Calculated properties

When a P-on-Si substitution in β-Si3N4 (1E20 defects/cm3 of charge -3, P shifted off its lattice site (interstitial-like, adjacent vacancy), phonon scattering by carriers not included) is calculated with r²SCAN + T-matrix and Boltzmann transport (remark: this method missed its lab check on dopants that give free carriers; this method makes the pure crystal's conductivity far too high), the average phonon-defect scattering rate at 2 THz due to the mass difference only is 0.0014 ns⁻¹, the average phonon-defect scattering rate at 3 THz due to the mass difference only is 0.0095 ns⁻¹, the average phonon-defect scattering rate at 4 THz due to the mass difference only is 0.024 ns⁻¹, the average phonon-defect scattering rate at 6 THz due to the mass difference only is 0.18 ns⁻¹, the average phonon-defect scattering rate at 8 THz due to the mass difference only is 0.63 ns⁻¹ and the average phonon-defect scattering rate at 12 THz due to the mass difference only is 0.78 ns⁻¹.

When an O-on-Te substitution in Te1 Zn1 (neutral charge state, relaxed off-site O, defect density 1e20 cm^-3) is calculated with PBEsol (partly with r²SCAN force constants) + T-matrix and Boltzmann transport (remark: the same calculation in r2SCAN missed its lab check), the average phonon-defect scattering rate at 0.5 THz due to the mass difference only is 0.069 ns⁻¹, the average phonon-defect scattering rate at 1 THz due to the mass difference only is 1.3 ns⁻¹, the average phonon-defect scattering rate at 1.5 THz due to the mass difference only is 9.3 ns⁻¹ and the average phonon-defect scattering rate at 2 THz due to the mass difference only is 31 ns⁻¹.

When an As-on-O substitution in Ga1 In1 O4 Zn1 (space group R3m) (ordered cell, site: O, coordination: 1 Ga + 3 Zn, charge: 0, unpaired electrons: 1, defect conc.: 1E+20 cm-3) is calculated with HSE06 (partly with r²SCAN force constants) + T-matrix and Boltzmann transport (remark: the same calculation in r2SCAN missed its lab check; leaves out scattering by the defect's spin or reorientation; the real, disordered material conducts heat much less well), the average phonon-defect scattering rate at 0.5 THz due to the mass difference only is 0.0040 ns⁻¹, the average phonon-defect scattering rate at 1 THz due to the mass difference only is 0.069 ns⁻¹, the average phonon-defect scattering rate at 1.5 THz due to the mass difference only is 0.41 ns⁻¹, the average phonon-defect scattering rate at 2 THz due to the mass difference only is 1.5 ns⁻¹, the average phonon-defect scattering rate at 3 THz due to the mass difference only is 8.6 ns⁻¹ and the average phonon-defect scattering rate at 4 THz due to the mass difference only is 24 ns⁻¹.

We ran r²SCAN + T-matrix and Boltzmann transport on an O-on-Sb substitution in Ga1 Sb1 (q = -1, O relaxed off-site, no electron–phonon scattering, defect density 1e20 cm⁻³) (remark: this method missed its lab check on dopants that give free carriers) and found that its average phonon-defect scattering rate at 0.5 THz due to the mass difference only is 0.040 ns⁻¹, its average phonon-defect scattering rate at 1 THz due to the mass difference only is 0.69 ns⁻¹, its average phonon-defect scattering rate at 1.5 THz due to the mass difference only is 6.2 ns⁻¹, its average phonon-defect scattering rate at 2 THz due to the mass difference only is 28 ns⁻¹ and its average phonon-defect scattering rate at 3 THz due to the mass difference only is 20 ns⁻¹.

When a Cr-on-Ga substitution in alpha-Ga2O3 (space group R-3c) (neutral defect with 3 unpaired electrons, concentration 1 × 10²⁰ cm⁻³) is calculated with PBEsol (partly with r²SCAN force constants) + T-matrix and Boltzmann transport (remark: the same calculation in r2SCAN missed its lab check; leaves out scattering by the defect's spin or reorientation), the average phonon-defect scattering rate at 1.5 THz due to the mass difference only is 0.018 ns⁻¹, the average phonon-defect scattering rate at 2 THz due to the mass difference only is 0.062 ns⁻¹, the average phonon-defect scattering rate at 3 THz due to the mass difference only is 0.43 ns⁻¹, the average phonon-defect scattering rate at 4 THz due to the mass difference only is 2.9 ns⁻¹, the average phonon-defect scattering rate at 6 THz due to the mass difference only is 7.4 ns⁻¹ and the average phonon-defect scattering rate at 8 THz due to the mass difference only is 10 ns⁻¹.